Simulation summary

compound  symmetry  system  method  remark  net magnetic moment μ [Bohr magnetons per atom]
Mn2Co3In  Cmmm  on the lattice of Mn2Co3Al  DFT-PBEsol  -  1.35
Nb-Cu compound NbCu7  #225  -  DFT (LDA)  doubtful: the smearing may have much effect on the result  0.00
LaCoSi2 (lanthanum cobalt silicide)  #63  -  HISS  -  0.39
CrAs2  Pnnm  spins up-down-up-down  DFT-r2SCAN  -  0.00
CuMnS2 (copper manganese sulfide)  #194  -  DFT-PBEsol  -  0.52
SrCr4Se8 (strontium chromium selenide)  #166  spins ferromagnetic  DFT-HSE06  -  0.81
CdMnSSe  #25  spins alternating (110) planes  DFT-HSE06  -  0.00
Cs2CrClBr5  I4mm  +2.4% biaxial strain in the (001) plane  DFT-HSE06  -  0.22
VOCl (vanadium(III) oxide chloride)  -  nanosheet  HSEsol  -  0.67
Sc-Ta-Co-Ga compound ScTaCo4Ga2  #187  -  DFT-PBEsol  -  0.08
CrZn12  Im-3  on the lattice of CrAl12  DFT-PBEsol  -  0.22
VGaF3  Pm-3m  +1% biaxial strain in the (001) plane  DFT-HSE06  -  0.00
Cu2UF6  P321  -  HISS  -  0.22
EuSrTi2O6  I-42m  +1.5% biaxial strain in the (001) plane  DFT (LDA)  -  0.68
MnRh5  Cmmm  -  DFT-PBEsol  -  0.31
Li2MnAlO4  Pmn21  -  DFT-PBEsol  -  0.50
Fe14CoNi  I4/mmm  +1% biaxial strain in the (001) plane  DFT-r2SCAN  -  2.45
Na3Mn2AsO6  #12  on the lattice of Na3Mn2SbO6  DFT-PBEsol  -  0.00
Ta-Fe-Co compound Ta2FeCo2  #71  on the lattice of Zr2FeCo2  DFT-r2SCAN  -  0.81
CaBe2Ge2-type UCo2P2  -  -  DFT-HSE06  -  0.57
CuAlF6 (copper aluminum fluoride)  #147  -  WC  doubtful  0.08
BaCoO2 (barium cobalt oxide)  #67  -0.75% biaxial strain in the (010) plane  DFT-r2SCAN  -  0.00
ScFeC2 (scandium iron carbide)  #38  +0.8% biaxial strain in the (001) plane  DFT-r2SCAN  -  0.40
Fe9Ge (iron germanide)  #12  -  DFT-PBEsol  -  1.99